Calculated properties

MoReS4 (Cm); r2SCAN+D3(BJ); density of electronic states g(E) within roughly 0.2 eV on either side of the Fermi level 0.469 states/eV per atom
SnHfO4 (P-421m); HSE06@PBE; calculated energy band gap 4.42 eV
SbFeO2F2 (C2/c), +1% biaxial strain in the (100) plane; DFT-LDA (remark: doubtful); electron band mass 5.89 m_0
Ta3V3C2N (P3); DFT-LDA; density of electronic states g(E) within roughly 0.2 eV on either side of the Fermi level 0.445 states/eV per atom